compound & space group & case & method & remark & E$_{f}$ [eV] \\
\hline
GeSiC & P1, triclinic & neutral Si-on-Ge antisite (SiGe) (site 4 of 4), 48-atom cell, chemical potentials of the pure elements & r2SCAN+SOC & doubtful: it includes the strain energy of another functional's geometry & -0.57 \\
Sr$_{2}$Cu$_{3}$Al$_{6}$ & P31m, trigonal & neutral Al-on-Cu antisite (AlCu), 33-atom cell, chemical potentials of the pure elements & DFT-PBEsol & - & 0.14 \\
GeNO2 & Pm & neutral N vacancy (site 1 of 2), 32-atom cell, from the pure elements & rVV10 & - & 5.23 \\
Ba$_{2}$Ga$_{3}$Sn$_{5}$ & P$\bar{4}$m2, tetragonal & neutral Ba monovacancy (VBa), 30-atom cell, chemical potentials of the pure elements & DFT-r2SCAN & - & 2.75 \\
MgRh$_{4}$In$_{3}$ & I4/mmm, tetragonal & neutral Mg-on-In antisite (MgIn) (site 1 of 2), 32-atom cell, chemical potentials of the pure elements & DFT-r2SCAN & - & 0.10 \\
In$_{6}$NPAs$_{4}$ & C2, monoclinic & neutral P-on-As antisite (PAs) (site 2 of 4), 36-atom cell, chemical potentials of the pure elements & DFT-r2SCAN & - & 0.05 \\
Sr$_{2}$Zn$_{2}$Sb$_{2}$O & P6$_{3}$/mmc, hexagonal & neutral Li in an interstitial position (Li$_\text{i}$), 42-atom cell, chemical potentials of the pure elements & DFT-HSE06 & doubtful: it includes the strain energy of another functional's geometry & 0.23 \\
Nb$_{5}$B$_{2}$As & Fmmm, orthorhombic & neutral B self-interstitial (B$_\text{i}$), 32-atom cell, chemical potentials of the pure elements & BEEF-vdW & doubtful: it includes the strain energy of another functional's geometry & 2.33 \\